{"compound": "monoclinic Zn2In", "space_group": "C2/m", "method": "GGA-PBEsol", "average Zn-site bond length (13 nearest neighbors) [angstrom]": 2.974}